Crystal; Space group; Case; expt.; Method; Remark; Result
hexagonal KIF2; P63/mmc; -; -; DD-r2SCANH+SOC; -; computed electronic band gap 5.0 eV
orthorhombic ordered Cd0.75Zn0.25Te0.75S0.25; Pmm2; uniaxial strain ε = +1% along [001]; -; r2SCAN; -; computed electronic band gap 0.8 eV
tetragonal AuAg2Zn; P4/mmm; fixed AuCu2Zn cell; -; PBEsol; -; "DOS within ~0.2 eV of E_F 0.269 states/eV per atom; mean Fermi velocity ⟨v_F⟩ 10.81 10⁵ m/s"
monoclinic HfO2; P21/c; -2% equibiaxial strain in (010); unstrained HfO2 (monoclinic, P21/c): thermal conductivity = 1.14 W/(m K); PBEsol; -; "wavenumber of the lowest-lying optical phonon at the Brillouin zone centre (negative if imaginary) 134.8 cm-1; lattice thermal conductivity at room temperature, averaged over x, y and z 15.77 W/m·K; average lattice thermal conductivity of the isotopically pure crystal at room temperature 15.84 W/m·K"
triclinic InAu2AsS4; P1; at a pressure of 2 GPa; -; PBEsol; -; "lattice parameter a 6.239 Å; lattice constant c 6.193 Å; crystallographic density D_x 7.106 g/cm^3; nearest-neighbor distance averaged over all atoms 2.337 Å; minimum first-shell coordination distance d_min of As 2.293 Å; first-shell As bond distance (max.) 2.335 Å"
orthorhombic Sc2AlN3; Immm; at a pressure of 5 GPa; -; GW (G₀W₀@HSE06); -; computed electronic band gap 1.8 eV
orthorhombic LaAg3Al2; Cmmm; -; -; PBEsol; -; "DOS within ~0.2 eV of E_F 0.442 states/eV per atom; Drude plasma energy ħω_p averaged over directions 5.042 eV; ρ_0λ averaged over transport directions 13.36 10⁻¹⁶ Ω m²"
tetragonal ordered Cd0.2Zn0.8Se; I-4m2; fixed MgZn4Se5 cell; -; HSE06; without LO-TO splitting; highest Γ-point phonon frequency 241 cm-1
monoclinic GaSBr; C2/m; fixed AlSBr cell; -; HSE06+BSE; -; "binding energy E_b of the lowest-energy direct exciton 0.755 eV; E_opt (first bright exciton) 2.842 eV; refractive index at 589 nm including excitonic effects 2.178"
rhombohedral CaFe2HfO6; R3; -; -; HSE06; not the ground state; net magnetic moment μ 1.0 Bohr magnetons per atom
tetragonal AgCuZnSiS4; I-4; -; -; LDA; -; E_form -0.6 eV atom⁻¹
tetragonal LaLuV2O8; I-4m2; -; -; r2SCAN+D3(BJ)-ATM; -; E_form -3.3 eV atom⁻¹